Calculated properties

We ran r2SCAN molecular dynamics on one impact of a neutral 25 eV H atom on bare Si(100) p(2x2) slab with tilted dimers (perpendicular impact, aimed 1.79 Å laterally from a surface Si atom at the very top and 0.84 Å from a deeper Si atom 1.4 Å beneath the top, 0 K slab) (remark: the pseudopotentials make the closest collision's repulsion too low; one trajectory, not a mean) and found that its maximum depth d_max of H below the topmost host atom (negative above it) is 4.63 Å, its projectile–Si distance of closest approach is 0.72 Å and its max. recoil energy (target Si atoms) is 2.92 eV.
When the recoil ejection of CuI from the surface of clean Cu(111) + 4.6 I/nm² (kick along the outward normal to the group CuI as a whole with ligands that it shared with its neighbours, which has 9 Cu-Cu and 2 I-Cu bonds to the surface and whose Cu lies 2.22 Å below the highest atom, 0.66 nm² cell at 0 K) is calculated with r2SCAN molecular dynamics (remark: this method missed its lab check on differences between elements' cohesive energies; it passes close to another atom; the threshold for a recoil of one of its atoms alone could be quite different), the recoil energy at the ejection threshold is 5.97 eV and the minimum recoil energy for ejection over the removal energy at frozen geometry is 1.27.
We ran transition-state theory on r2SCAN+rVV10 on a single Mo adatom at a B step (with a triangular microfacet) of Ir(111) (remark: this method missed its lab check on barriers; the adatom is metastable, as it's lower once it enters or rearranges the surface; the prefactor is assumed, and may be tenfold off) and found that its interlayer mass-transport rate per path, exchange mechanism, downward, at 25 °C is 2.5e+07 s⁻¹, its interlayer mass-transport rate per path, exchange mechanism, downward, at 100 °C is 2.8e+08 s⁻¹ and its interlayer mass-transport rate per path, exchange mechanism, downward, at 250 °C is 4.2e+09 s⁻¹.
When Li on Ga's site next to N on O's site in beta-Ga2O3 (space group C2/m) (charge +1, spin 1, on the Ga site with 4 O at a mean 1.84 Å and the O site with 3 Ga at a mean 1.91 Å, about C1 symmetry, nucleus: Ga with 5 O at 1.92 to 2.04 Å and 1 N at 2.20 Å, 2.2 Å from the atom with the most spin) is calculated with r2SCAN on HSE06 geometries (remark: the sign means little, as η is near 1), the nuclear quadrupole coupling constant (NQCC) of gallium-69 is 16.2 MHz.
When the aqueous equilibrium [Ag(H2O)5]⁺ + C10H12N2O8⁴⁻ ⇌ [Ag(C10H12N2O8)(H2O)]³⁻ + 4 H2O (ligand, in any protonation state: ethylenediaminetetraacetate) is calculated with r2SCAN-D4/SMD//B3LYP-D4 with no outer waters (remark: the same calculation in ωB97M-V/SMD missed its lab check; the method's mean absolute error on like measurements is 10.1 log units; a structure keeps a stray imaginary mode), the log K for binding at 25 °C is 22.5.
When one impact of a neutral 25 eV N atom on pristine (-111) facet of m-HfO2 (projectile launched perpendicular to the surface, aimed to miss oxygen 1.2 Å deep by 0.80 Å and hafnium 1.2 Å deep by 1.59 Å, 0 K substrate, depths taken from the highest host atom, negative above it) is calculated with r2SCAN molecular dynamics (remark: the total energy wasn't well conserved; one trajectory, not a mean), the projectile KE after 18.6 fs is 13.86 eV, the projectile KE after 23.1 fs is 11.07 eV, the projectile KE after 64.1 fs is 4.24 eV, the projectile KE after 130.4 fs is 0.92 eV, the projectile KE after 230.6 fs is 0.39 eV and the projectile KE after 373.3 fs is 0.62 eV.
We ran r2SCAN+rVV10//rev-vdW-DF2 on the surface reaction H2(ad) → 2 H(ad) on Mo(321) with coadsorbed N(CH3)2 (3.6 nm⁻²) (cell cross-section 1.11 nm^2) (remark: the same calculation in rev-vdW-DF2 missed its lab check on clean surfaces' barriers) and found that its reverse Ea relative to isolated adsorbed products is 1.54 eV, its transition-state energy relative to the gas-phase reactant is -0.41 eV and its ΔEa,app (covered − clean), with gas-phase reference states is 0.15 eV.
When the gas-phase dissociation Ni(allyl)(hfac) → Ni(allyl) + hfac (hfac: hexafluoroacetylacetonato) is calculated with ωB97M-V//ωB97X-D3(BJ) (remark: not checked against measurements), the energy required to break the bond at T = 0 K is 4.83 eV.